Computed values

When antifluorite dilithium telluride (uniaxial strain ε = +0.75% along [001]) is calculated with PBEsol+D3(BJ) (remark: without LO-TO splitting), the highest optical phonon frequency at Γ is 351 1/cm.
When a sheet of MoSTe (strained +1.5% along both in-plane axes) is calculated with GGA-PBEsol (remark: without LO-TO splitting), the highest optical phonon frequency at Γ is 410 1/cm.